Calculated properties

Within PBEsol on HSE06 geometries, a cobalt dopant on a titanium site (Co$_{\mathrm{Ti}}$) in antiferrodistortive SrTiO$_{3}$ (q = -2, S = 3/2, approximately C$_{i}$ symmetry) (remark: some of the distortion may be the host's own) is found to have a summed spin population Σρ(Co) of 2.59 electrons, a summed spin population Σρ(O) of 0.45 electrons, a summed spin population Σρ(Sr) of -0.01 electrons and a summed spin population Σρ(Ti) of -0.03 electrons.